DFT results

## L10 NiFe (space group P4/mmm)
CHGNet 0.3.0 (machine-learned potential) results
remark: without LO-TO splitting
top zone-centre optical mode: 155 cm⁻¹